Simulation summary

| Compound | Space group | Case | Method | Remark | Result |
|---|---|---|---|---|---|
| TaNi₆In | P4/mmm | - | PBEsol | - | lowest optical phonon at the zone centre (negative if imaginary) 115.4 cm⁻¹ |
| Sn3InO | Pm-3m | - | PBEsol | - | density of states within about 0.4 eV of the Fermi level 0.362 states/eV per atom; highest zone-centre vibration of the computed cell 264.7 cm⁻¹ |
| Hf₄CoSi | I422 | - | WC | - | density of states within about 0.2 eV of the Fermi level 1.101 states/eV per atom |
| Zr₄SiC₂P | P-6m2 | - | MS-PBEl | - | volume 16 Å³ per atom |
| NiCoS2 | P-4m2 | +1.5% uniaxial strain along [100], other dimensions held | HSE06 | doubtful: the cells may be in different spin or electronic states, so their differences needn't come from the stated change | calculated band gap 0.4 eV |
| Pd₃Cu | Pm-3m | - | r²SCAN | - | density 11.25 g/cm³; mean distance to the nearest neighbour 2.714 Å; lattice constant a 3.838 Å; mean distance from the Cu site to its 12 nearest neighbours 2.714 Å |
| Y₂LuAlO | P4/mmm | - | MACE-MPA-0 (machine-learned potential) | without LO-TO splitting | highest zone-center phonon frequency 361 cm⁻¹ |
| NbRhZn | I4mm | - | PET-OMat-S (machine-learned potential) | - | lowest optical phonon at the zone centre (negative if imaginary) 164.7 cm⁻¹ |
| double perovskite NaLa₂TaO₆ | - | -0.8% (010) biaxial strain | PBEsol | - | energy relative to the unstrained cell 0.900 meV/atom; mean in-plane stress, positive in tension -1.329 GPa |
| TiTaVC₂ | C2 | - | r²SCAN | - | volume 12 Å³ per atom |
| Au2Cu3In | P-6m2 | - | r²SCAN | - | formation energy 0.1 eV per atom |
| BaSnN | P4₂/mmc | - | MS-B86bl | doubtful: it includes the strain energy of another functional's geometry | formation energy -0.1 eV per atom |
| Mg₄As₂O | I4/mmm | - | TPSS | - | volume 17 Å³ per atom |
| Ca₃VO₄ | Cmmm | - | r²SCAN | not the ground state | formation energy -2.9 eV per atom |
| TlRbHgTe | F-43m | - | r²SCAN | - | volume 36 Å³ per atom |
| Ag₂HgBr₂I₂ | P1 | (010) biaxial strain, ε∥ = +1.5%, ε⊥ = 0 | PBEsol+D3(BJ) | - | calculated smallest direct gap 1.192 eV |